{"formula": "Fe3NiP4", "sg": "Pm", "xc": "r2SCAN", "enthalpy of formation [eV/atom]": -0.43}
{"formula": "NiCu4Au", "sg": "C2/m", "xc": "r2SCAN", "Cu–Cu nearest-neighbor distance [Å]": 2.49, "distance between the nearest nickel and copper atoms [Å]": 2.54, "distance between the nearest copper and gold atoms [Å]": 2.61}
{"formula": "Sr2GeSe3", "sg": "C2/c", "xc": "r2SCAN+rVV10 shifted to the HSE06 gap", "b-axis refractive index at 589 nm": 2.78, "refractive index at 589 nm normal to the bc plane": 2.85, "refractive index along the c axis at 589 nm": 2.95}
{"formula": "Ta4CoP", "sg": "I422", "xc": "r2SCAN", "interband ε_2 averaged over 800–2500 nm": 44}
{"formula": "Th(SO4)(OH)2", "sg": "Pnma", "xc": "r2SCAN", "splitting of the top two valence bands [eV]": 0.00}
{"formula": "Y3Mg2Ga", "sg": "P-3m1", "xc": "r2SCAN", "avg. Bader charge (Y) [e]": 1.18, "avg. Bader charge (Mg) [e]": -0.64, "avg. Bader charge (Ga) [e]": -2.26}
{"formula": "C14H12Br2CoO6", "sg": "C2/c", "xc": "r2SCAN+rVV10", "μ_Co [μ_B]": 2.57}
{"formula": "NiScPa2S5", "sg": "Cmc21", "xc": "r2SCAN", "nickel 3d occupation number per atom": 8.8, "occupied Ni 3d band center relative to the Fermi level [eV]": -2.36, "scandium 3d occupation number per atom": 1.8, "protactinium 6d occupation number per atom": 2.6, "protactinium 5f occupation number per atom": 1.9, "occupied Pa 5f band center relative to the Fermi level [eV]": -1.67}
{"formula": "C9H11N3O2S", "sg": "Cc", "xc": "r2SCAN+rVV10", "enthalpy of formation [eV/atom]": -0.19}
{"formula": "Cs2CoS2", "sg": "Ibam", "xc": "r2SCAN", "magnetic transition temperature from mean-field theory (MFT) [K]": 404, "Curie-Weiss temperature θ_CW [K]": -387, "magnon bandwidth [meV]": 76, "maximum spin wave speed c_max [km/s]": 37, "min. magnon speed [km/s]": 2.5}
{"formula": "NiTi2O2(PO4)2", "sg": "P21/c", "xc": "r2SCAN+U", "calculated direct band gap [eV]": 3.52}
{"formula": "Sc4Mg5", "sg": "I4/mmm", "xc": "r2SCAN", "number of interstitial electrons per formula unit": 0.82}